amorphous SiO2 surface with 4.1 OH groups per nm², band of the O-H stretch of hydrogen-bonded OH bonded to Si (the lower in wavenumber of 2 such; one mode per cell) at the reacting site before the step O-H* + SiMe3(NEt2) → O-SiMe2(NEt2)* + CH4, 1.5 nm² per periodic cell; r²SCAN+rVV10 (remark: not checked against measurements; one small patch, and a learned potential made the glass); integrated IR absorption intensity per cell, polarised along the surface normal: 0.1 km/mol